1. Cd6S2Te3Se (P1): optB86b-vdW electron effective mass m* 0.06 m_0
2. NaBeN (P63/mmc): DFT (PBEsol) (remark: without LO-TO splitting) highest optical phonon frequency at Γ 792 cm^-1
3. Nb3Cu2 (I4/mmm), at 4 GPa: HSE06 hybrid DFT (remark: without LO-TO splitting) highest optical phonon frequency at Γ 264 cm^-1
4. SrPt2ZnIn (I-4m2, #119): DFT (PBEsol) lowest zone-center optical phonon frequency (negative if imaginary) 75.96 cm^-1, ab-plane electron-phonon resistivity at 300 K 12.16 μΩ cm, c-axis electron-phonon resistivity at 300 K 10.51 μΩ cm, electron-phonon mass enhancement parameter λ 0.324, electron mean free path at 300 K 11.77 nm
5. PbSiC (Cm, #8): HISS+SOC N(E) within ~0.2 eV of EF 0.248 states/eV per atom
6. SrCaPb2O6 (Pmc21, #26): SOGGA11 (remark: doubtful: it includes the strain energy of another functional's geometry) ΔHf -1.36 eV atom⁻¹
7. K2LiAlH6 (Fm-3m, #225), at 4.5 GPa: DFT-LDA (remark: without LO-TO splitting) highest optical phonon frequency at Γ 1603 cm^-1
8. ZrSiO4 (P63mc, #186): r2SCAN+rVV10 calculated minimum direct band gap 5.264 eV